crystal & case & functional & remark & result \\
\hline
bare RuAl(110) & Ta atom (bonded to 5 Cl, and to Al of the surface) of intact adsorbed TaCl5, coverage 1.00 per nm² & RPBE ΔSCF on r²SCAN+rVV10 geometries & its lab check passed, but had no case like this; its calibration, in a metal, may not carry over; at best metastable, as a reacted form is lower; less sure for a transition metal in a compound & core-level Ta 4f7/2 binding energy (from the Fermi level, calibrated to one measured line) 24.24 eV \\
antipolar orthorhombic (Pbca) Hf0.5Zr0.5O2 with Ge on 6.25% of the cation sites & clamped to the polar phase's (001) plane at -3% biaxial strain, in its own lowest orientation, one quasi-random Hf15Zr15Ge2O64 cell & HSE06 on r²SCAN+rVV10 geometries & not checked against measurements & highest filled level relative to the polar Pca21 film's (aligned at the anions) 0.08 eV; lowest empty level relative to the polar Pca21 film's (aligned at the anions) -0.21 eV \\